Computed values

Calculations on Ga substituting for Sn in CuScSe2SnTe in Cmcm (1-in-6 replacement) with DFT-r2SCAN yield a ΔE_sub of 0.06 eV. Calculations on Br substituting for S in Ag2HgS2Se2Sn in C2 (1-in-8 replacement) with DFT-HSE06 (remark: doubtful: it includes the strain energy of another functional's geometry) yield a ΔE_sub of 0.45 eV. With DFT-PBEsol, we obtain for Bi substituting for Pb (site 2 of 5) in Pb5Sn2Se2Te5 in Cm (1 in 15) a ΔE_sub of 0.86 eV. Calculations on Al substituting for Sn in AuPd2SbSn in P3m1 (1-in-6 replacement) with DFT-HSE06 yield a ΔE_sub of -0.87 eV. Calculations on F substituting for C in CaC2-type C2Y (1-in-16 replacement) with r²SCAN+SOC (remark: doubtful: it includes the strain energy of another functional's geometry) yield a ΔE_sub of -2.29 eV. With DFT-r2SCAN, we obtain for C substituting for O (site 1 of 2) in O6Ta2V in P4_2/mnm (1-in-24 replacement) (remark: not the ground state) a ΔE_sub of 5.97 eV. With r²SCAN+D3(BJ), we obtain for As substituting for P in yavapaiite-type BaHfO8P2 (1-in-6 replacement) a ΔE_sub of 4.18 eV. Calculations on As substituting for Te in Au3NaTe4Ti in P-43m (1-in-16 replacement) with r²SCAN+D3(BJ)-ATM yield a ΔE_sub of 0.71 eV.